Within PBE0-D3(BJ)//ωB97X-D3(BJ), the gas-phase dissociative electron attachment e⁻ + MoCp(allyl)(CO)2 → Mo(allyl)(CO)2 + Cp⁻ (remark: not checked against measurements; a ground state's spin is unsure) is found to have a thermodynamic threshold energy at 0 K of 3.02 eV. Within HSE06, an oxygen antisite on the nitrogen site in Si2N2O [Cmc21, orthorhombic] (charge 0, spin 1/2, about C1 symmetry, nucleus: Si with 1 O at 1.62 Å and 2 N at 1.75 Å, with the most spin) (remark: this charge is never the stable one; the isotropic part lacks core polarization) is found to have an A_iso(²⁹Si) of -985 MHz and a b(²⁹Si) (A∥ = a + 2b) of -60.2 MHz.